With LDA+SOC, we obtain for zinc-blende GeC (remark: doubtful: it includes the strain energy of another functional's geometry) a ΔH_mix from the Fd-3m end members Ge and C of 418.0 meV per atom.